DFT results

GaAlAsSb (Pmc2_1, no. 26) by PBEsol => lowest optical phonon at the zone centre (negative if imaginary) 45.93 cm⁻¹, mean lattice thermal conductivity at 300 K 21.27 W/(m K), mean lattice thermal conductivity at 300 K with a single isotope of each element 21.60 W/(m K)